Computed values

InGaZnO4 with an amorphous structure, O atom (bonded to 2 In and 1 Ga; to 2 In, 1 Ga and 1 Zn without the defect; 2.03 Å from the defect) at an O vacancy (charge +2; the missing O was bonded to 3 In and 1 Ga; nearest metals Ga at 2.2 Å, In at 2.2 Å, In at 2.3 Å, In at 2.6 Å and Ga at 3.4 Å)
functional: r2SCAN
remark: not checked against measurements; a learned potential made the glass; without the cell's charged background, about 0.2 eV higher per unit of positive charge; with the core hole its sign may differ
ΔEB(O 1s, initial state) with respect to the pristine-film O average: -0.35 eV
initial-state O 1s core-level binding energy shift relative to the same atom in the defect-free structure: 0.13 eV